First-principles data

| Formula | Space group | Theory | Valence spin splitting [meV] | Valence spin splitting coefficient α [eV Å] | Conduction spin splitting [meV] | Conduction spin splitting coefficient α [eV Å] |
|---|---|---|---|---|---|---|
| ZnCO3 | Pnma | r²SCAN with spin–orbit coupling | 0.00 | 0.00 | 0.00 | 0.00 |
| YAlO3 | Imma | r²SCAN with spin–orbit coupling | 0.00 | 0.00 | 0.00 | 0.00 |